PET-MAD-S 1.6 (machine-learned potential) gives ZrAgGe [I4/mmm, no. 139] (-0.5% uniaxial deformation along [110]) a volume of 18.4 Å³/atom.